Fm-3m Ir(110) on Cc Cu2SiSe3(010); r2SCAN+rVV10 (remark: this method failed a lab check: work of separation); work of separation W_sep 3.13 J m-2
tetragonal BaSe₃(100) on a pyrochlore La₂Zr₂O₇(110) substrate, coincidence cell 2; r2SCAN+rVV10; work of separation W_sep 0.462 J m-2; closest atomic contact across the interface 2.31 Å; potential step due to the interface dipole 1.37 eV
Fm-3m Rh2P(110) on Pm-3m LaMg(110); r2SCAN+rVV10; work of separation W_sep 3.65 J m-2; closest atomic contact across the interface 2.79 Å; V_CPD 1.49 eV
tetragonal AlGaAs₂(100) [zincblende (110)] on a cubic InP(110) substrate; r2SCAN+rVV10; work of separation W_sep 1.87 J m-2; closest atomic contact across the interface 2.37 Å; potential step due to the interface dipole 0.0686 eV
Au(001) on YOF(0001) (rhombohedral oxyfluoride structure); r2SCAN+rVV10 (remark: this method failed a lab check: a work of adhesion's change between two substrates); work of separation W_sep 0.460 J m-2; Wad (capped at 2γ_metal) 0.464 J m-2; wetting angle θ 132 °
monoclinic As₂Te₃(100) on a hexagonal CdS(101̄0) substrate; r2SCAN+rVV10; work of separation W_sep 0.249 J m-2; closest atomic contact across the interface 3.50 Å; potential step due to the interface dipole -0.295 eV
cubic LaPd₃(110) on a hexagonal WC(101̄0) substrate; r2SCAN+rVV10; work of separation W_sep 3.67 J m-2; closest atomic contact across the interface 1.97 Å; V_CPD -1.22 eV
cubic AlSb(111)A on a rhombohedral Bi₂Te₂Se(0001) substrate, coincidence cell 2; r2SCAN+rVV10; work of separation W_sep 0.460 J m-2; closest atomic contact across the interface 2.85 Å; potential step due to the interface dipole 0.107 eV
I4mm Pb2ZrTiO6(100) [perovskite (110)] on Ia-3 La2O3(110); r2SCAN+rVV10; work of separation W_sep 1.93 J m-2; closest atomic contact across the interface 2.05 Å; potential step due to the interface dipole 1.96 eV
bilayer As₂SO₆; r2SCAN+rVV10; ideal work of separation 0.331 J m-2; tangential stiffness 25.8 GPa/nm; interlayer gap d_gap (nucleus to nucleus) 1.30 Å
bcc Li(110) on a hexagonal WC(112̄0) substrate; r2SCAN+rVV10; work of separation W_sep 2.54 J m-2; closest atomic contact across the interface 2.25 Å; V_CPD -1.53 eV
fcc Au(111) on an A15 Nb₃Te(111) substrate; r2SCAN+rVV10; work of separation W_sep 3.28 J m-2; closest atomic contact across the interface 2.77 Å; V_CPD 1.75 eV
tetragonal Nb₅Te₄(110) on a cubic MgAu(100) substrate; r2SCAN+rVV10; work of separation W_sep 1.11 J m-2; closest atomic contact across the interface 2.72 Å; V_CPD -0.730 eV
tetragonal Sn(100) on a TiSi₂(001) (Cmcm) substrate, coincidence cell 2; r2SCAN+rVV10; work of separation W_sep 1.32 J m-2; closest atomic contact across the interface 2.62 Å; V_CPD -0.427 eV
cubic YIr₂(111) on an orthorhombic RuB₂(100) substrate; r2SCAN+rVV10; work of separation W_sep 4.08 J m-2; closest atomic contact across the interface 2.03 Å; V_CPD -1.28 eV
cubic LiBr(100) on a trigonal Si₃N₄(101̄0) substrate; r2SCAN+rVV10; work of separation W_sep 1.11 J m-2; closest atomic contact across the interface 1.90 Å; potential step due to the interface dipole -0.219 eV
cation-ordered rock-salt Li₃NbO₄(100) on a cubic GeTe(100) substrate; r2SCAN+rVV10; work of separation W_sep 0.378 J m-2; closest atomic contact across the interface 3.12 Å; potential step due to the interface dipole 0.0133 eV
Cmcm ZrSi2(021) on Fm-3m NbN(100); r2SCAN+rVV10; work of separation W_sep 1.78 J m-2; closest atomic contact across the interface 1.91 Å; V_CPD 1.82 eV
P-62m Pd2Si(11-21) on Cmc21 Mg2PN3(100); r2SCAN+rVV10 (remark: this method failed a lab check: work of separation); work of separation W_sep 1.59 J m-2
bcc Li(110) on an orthorhombic Y₃Ge₄(001) substrate; r2SCAN+rVV10; work of separation W_sep 1.66 J m-2; closest atomic contact across the interface 2.44 Å; V_CPD -1.18 eV
1T-PdTe₂(0001) on a trigonal CaSb₂O₆(101̄1) substrate; r2SCAN+rVV10 (remark: this method failed a lab check: work of separation); work of separation W_sep 0.473 J m-2
Fm-3m ErSb(100) on R-3c CaCO3(0001); r2SCAN+rVV10 (remark: this method failed a lab check: work of separation); work of separation W_sep 0.720 J m-2
FeB-type ZrGe(110) on an α-W(110) substrate; r2SCAN+rVV10; work of separation W_sep 3.80 J m-2; closest atomic contact across the interface 2.55 Å; V_CPD -1.02 eV
orthorhombic Sb₂S₃(100) on a cubic K₂PtCl₆(110) substrate; r2SCAN+rVV10; work of separation W_sep 0.139 J m-2; closest atomic contact across the interface 3.06 Å; potential step due to the interface dipole 6e-05 eV